Calculated properties

Formula  Space group  System  Theory  Remark  Electron effective mass [m_e]
ordered GeSe1.5S0.5  C2  -  r²SCAN+D3(BJ)  -  0.56
ordered W0.75Mo0.25Se0.75S0.75Te0.5  Pm  -  PBE+D3(BJ)  -  0.61
MoSTe  -  atomically thin sheet  DFT (LDA)  -  0.65
S3Sb2  R-3m  atomically thin sheet, 3L  r²SCAN+D4  -  0.16
SSb2SeTe  P2_1/m  atomically thin sheet, 1-layer-thick film  r²SCAN+rVV10  -  0.15
K3AuSi4  Pmmn  -  DFT-PBEsol  -  0.57
LiSbO2  P4mm  -  rVV10  -  0.84
CdMoO6Te  P-42_1m  atomically thin sheet, 1-layer-thick film  PBE+D3(BJ)  -  1.11
ordered Zn0.75Cd0.25S0.25Se0.25Te0.5  Pmm2  -  DFT-PBE  -  0.08
Sn2S3Se  Cm  sheet, 2 layers  rev-vdW-DF2  -  0.37
In2Al3P2As3  R3m  -  DFT (LDA)  -  0.35
ordered Hf1.5Zr1.5SiO8  F222  -  DFT-PBEsol  -  1.98
ordered ZnSn0.5Si0.25Ge0.25N2  P1  -  PBE+D3(BJ)  -  0.16
LaLuY2O6  Pm  -  vdW-DF  -  1.26
Al2PAs  R3m  -  DFT-PBE  -  0.33
I8MgPb3  P2/m  atomically thin sheet, 2L  revPBE+D3(BJ)  -  0.30
B12AsP  R3m  -  DFT-PBEsol  -  0.36
Hf2S6Zr  C2/m  atomically thin sheet, 1-layer-thick film  PBE+D3(BJ)  doubtful  0.44
ordered Sn0.5Ge0.5Te0.5Se0.5  Cm  -  DFT (r2SCAN)  -  0.18
ordered HfS1.5Se0.5  Cm  -  r²SCAN+D3(BJ)  doubtful  0.58
GaS  R-3m  sheet, 2 layers  PBE+D4  -  0.20
Al2GaIn3N6  Cm  -  DFT-PBEsol  -  0.10
Cs3KAg4O4  Imm2  -  mBJ  -  0.53
ordered WSe1.5Te0.5  C2/m  atomically thin sheet, 2L  PBE+D3(BJ)  -  0.61
ordered Mg0.25Cd0.25Zn0.5O  P3m1  -  DFT-PBE  -  0.17
GeHfN8Si4  R3m  -  DFT-PBE  -  0.34
Al5InN6  Pm  -  DFT-PBE  -  0.26
BiSeI  Pnma  -  DFT-PBEsol  -  0.25
PbI2  Cmce  sheet, 2 layers  rSCAN  -  0.27
ordered Mg0.25Zn0.75O  Amm2  -  DFT-PBEsol  -  0.22
SSe5Sn3  Cm  -  r²SCAN+D3(BJ)  -  0.34
BiGeSbTe4  R3m  -  vdW-DF-C09  -  0.10